First-principles data

| compound | system | theory | remark | result |
|---|---|---|---|---|
| N-vacancy defect near the interface between Al$_2$O$_3$ and Al$_{0.25}$Ga$_{0.75}$N(0001) | 3.5 Å into the Al0.25Ga0.75N from interface 2, the N face, (000-1), of Al0.25Ga0.75N against Al2O3, at a site bonded to 4 Ga | HSE06 | one site in one model; a metastable level; this method missed its lab check | E$_T$,vert(+1→0) − E$_V$(Al$_{0.25}$Ga$_{0.75}$N) 4.14 eV; ionic relaxation energy in charge state 0 after a vertical transition from charge state +1 0.78 eV; E$_T$,vert(0→+1) − E$_V$(Al$_{0.25}$Ga$_{0.75}$N) 2.39 eV; ionic relaxation energy in charge state +1 after a vertical transition from charge state 0 0.97 eV; offset ΔQ of the potential energy minima in the configuration coordinate diagram, +1/0 3.5 amu^½ Å |
| V_O near the SiO$_2$/Al$_{0.25}$Ga$_{0.75}$N interface on the polar faces of Al$_{0.25}$Ga$_{0.75}$N | 4.4 Å into the amorphous SiO2 from interface 1, the metal face, (0001), of Al0.25Ga0.75N against SiO2, at a site bonded to 2 Si | HSE06 | one site in one model; includes a wider rearrangement of the stack; not converged with the cell's size; this method missed its lab check; includes rebonding | E$_T$,vert(0→+1) − E$_V$(Al$_{0.25}$Ga$_{0.75}$N) -0.20 eV; ionic relaxation energy in charge state +1 after a vertical transition from charge state 0 3.35 eV; offset ΔQ of the potential energy minima in the configuration coordinate diagram, +1/0 25.6 amu^½ Å |